| Formula | System | Functional | Remark | Result |
|---|---|---|---|---|
| gas-phase reaction TeMe(SiMe3) → TeMe + SiMe3 | - | ωB97M(2)//PBE0-D3(BJ) | spin-orbit coupling is treated only roughly | bond dissociation enthalpy, ΔH_298 282.9 kJ/mol |
| elementary step CCHCHC* + * → CHCHC* + C* on Rh(111) | - | harmonic transition-state theory on rev-vdW-DF2 | this method missed its lab check on barriers | log10 of the rate constant of the forward reaction in s⁻¹ at 200 °C -2.8; log10 of the rate constant of the forward reaction in s⁻¹ at 300 °C 0.0; log10 of the rate constant of the forward reaction in s⁻¹ at 400 °C 2.0; log10 of the reverse rate constant in s⁻¹ at 300 °C, per site at unit coverages 4.2 |
| interstitial H in amorphous In-Zn oxide (In:Zn = 5:1) | 174-atom sample no. 7 | HISS | a learned potential made the glass; the activation energy is too high, to judge by measurements | activation energy for long-range migration out of the deepest trap site, charge +1 1.43 eV |
| hydroxylated monoclinic HfO2(001), with 7.6 bridging OH per nm², after replacing 3.8 OH per nm² by Cl | reaction OH(surface) + HCl(g) → Cl(surface) + H2O(g), 1.05 nm² cell | RPBE//r2SCAN+rVV10 | not checked against measurements | mean ΔE_rxn from zero up to this coverage -0.06 eV; ΔE_r averaged over the coverage interval starting at 1.9 nm⁻² and ending at this coverage 0.06 eV |
| coherently strained Re on Pt(110) | - | RPBE | the same calculation in r2SCAN+rVV10 missed its lab check on wetting | energy per atom to add ML 1, referenced to strain-free bulk metal (negative if wetting) 0.91 eV; Δγ = (E_ML/sub − E_sub − N E_bulk)/A 1.29 J m-2; binding energy per atom of the first monolayer relative to free atoms (positive = bound) 6.13 eV; energy per atom for the first ML to go subsurface, under the outermost substrate layer -0.97 eV |
| Ge–O bond rupture in GeH₃-OH on reaction with H₃PO₄ in aqueous medium | extra explicit waters: 3, etchant: 1 M, mechanism: associative | r2SCAN-D4/SMD//B3LYP-D4 | this method missed its lab check; a structure keeps a stray imaginary mode | free energy of the product complex with respect to the isolated reactants at 25 °C -7.0 kJ/mol |
| the gas-phase dissociative ionization e⁻ + ZrF(OH) → ZrF⁺ + OH + 2 e⁻ | - | B2GP-PLYP-D3(BJ)//ωB97X-D3(BJ) | not checked against measurements; a ground state's spin is unsure | thermochemical onset at 0 K 12.24 eV |
| amorphous In-Ga-Zn oxide (In:Ga:Zn = 2:1:1) | O atom (neighbours Ga at 2.01 Å (which has 5 O), In at 2.03 Å (4 O), In at 2.27 Å (5 O), In at 2.27 Å (5 O); 2.59 Å from the defect) at an O vacancy (charge 0; the missing O was bonded to 4 In; nearest metals In at 1.7 Å, In at 1.9 Å, In at 2.4 Å, In at 2.7 Å and In at 3.6 Å), 1 eV broadening, energy scale calibrated to ZnO's measured peak | LAK with a full core hole on r2SCAN geometries | not checked against measurements; a learned potential made the glass | cross section at the 1st of 3 maxima in the O K-edge NEXAFS spectrum 0.75 Mb; oxygen K-edge photoabsorption cross section at peak 2 of 3 0.94 Mb; photoabsorption cross-section σ at the 3rd of 3 O K-edge peaks 0.70 Mb |